Simulation summary

Formula, Case, Method, Remark, Result
O vacancy with added S near the amorphous HfO2/amorphous SiO2 interface, 1.2 Å into the amorphous HfO2 from interface 1, HISS, one site in one model; the defect moves or rebonds away from this site; includes a wider rearrangement of the stack; an unsure charge correction; not checked against measurements, "Eb(S) at constant q = +1 (vs. free S atom, Eb > 0 means bound) 3.74 eV"
reactant complex of the gas-phase protolysis TiCpCl3 + N2H4 → Ti(NH2NH)CpCl2 + HCl, singlet, PBE0-D3(BJ)//ωB97X-D3(BJ), not checked against measurements, "H_rel (298 K, separated reactants as zero) -44.6 kJ/mol"